Calculated properties

Calculations on the gas-phase TS for protolytic formation of RhBrCl2 from RhCl3 and HBr with release of HCl (S = 0 pathway) with ωB97X-D3(BJ) yield a d(Rh–Cl) of the breaking bond of 2.24 Å, a Mayer bond order for the Rh-Cl bond being cleaved of 0.78, a d(H–Br) of the breaking bond of 1.99 Å, a Mayer bond order for the H-Br bond being cleaved of 0.24, a forming Rh–Br bond length of 2.46 Å and a Mayer bond order (MBO) of the Rh–Br bond being formed of 0.76.